- OH-terminated α-cristobalite SiO2(101) with 4.9 OH nm⁻² as single silanols, reaction O-Nb(OEt)4* + H2O → O-Nb(OH)(OEt)3* + EtOH (co-reactant's ligand exchange; following O-H* + Nb(OEt)5 → O-Nb(OEt)4* + EtOH; the grafted Nb is bonded to one O and one OH of the surface), lateral cell size 1.63 nm²: HSE06-D3(BJ)//r²SCAN+rVV10 (remark: r2SCAN+rVV10 missed its lab check on barriers; the path ends above the lowest product, and the step's own rise may be far lower) overall energy barrier including desorption (largest rise from any state to a subsequent one) 1.29 eV